{"formula": "trigonal CaFe2As2", "sg": "P-3m1", "xc": "PET-OMat-S (machine-learned potential)", "remark": "not the ground state; without LO-TO splitting", "top optical phonon [cm-1]": 277}
{"formula": "tetragonal BaAuAgGe2", "sg": "I-4m2", "xc": "PBEsol", "energy of formation [eV/atom]": -0.47}
{"formula": "filled β-cristobalite-type CsTaN2", "sg": "Fd-3m", "xc": "PET-OMat-S (machine-learned potential)", "longitudinal speed of sound in a polycrystal [km/s]": 4.743, "transverse speed of sound in a polycrystal [km/s]": 2.177, "elastic Debye temperature [K]": 258.8}
{"formula": "orthorhombic In2GaSb3", "sg": "Cmc21", "xc": "PBEsol", "lowest optical phonon at the zone centre (negative if imaginary) [cm⁻¹]": 27.45, "mean lattice thermal conductivity at 300 K [W/(m K)]": 7.227, "mean lattice thermal conductivity at 300 K with a single isotope of each element [W/(m K)]": 7.263}
{"formula": "hexagonal Ta4ZrVN6", "sg": "P-6", "xc": "LDA", "density of states within about 0.4 eV of the Fermi level [states/eV per atom]": 0.164}
{"formula": "Ge2Pb5C", "sg": "Pmm2", "xc": "r²SCAN", "energy of formation [eV/atom]": 0.41}
{"formula": "cubic Nb2WMo", "sg": "Fm-3m", "xc": "HSE06", "energy of formation [eV/atom]": -0.08}
{"formula": "orthorhombic Ta2NiIrPt2Zn2", "sg": "C222", "case": "-0.8% isotropic strain within the (001) plane", "xc": "SOGGA", "volume [Å³/atom]": 14.2}
{"formula": "tetragonal GaAl2BN4", "sg": "I-4", "case": "pressure: 9 GPa", "xc": "PBE0", "calculated smallest direct gap [eV]": 5.098}
{"formula": "rhombohedral BaB2GeO6", "sg": "R-3", "case": "uniaxial [0001] strain of +1.5%, laterally clamped", "xc": "PBEsol", "energy relative to the unstrained cell [meV/atom]": 0.985, "uniaxial stress, positive in tension [GPa]": 1.795}
{"formula": "GaSb", "sg": "R-3m", "case": "-2% uniaxial strain along [0001]", "xc": "PET-MAD-S 1.6 (machine-learned potential)", "energy relative to the unstrained cell [meV/atom]": 3.253, "uniaxial stress, positive in tension [GPa]": -1.782}
{"formula": "tetragonal SrN2", "sg": "I4/mmm", "xc": "r²SCAN", "elastic Debye temperature [K]": 406.6}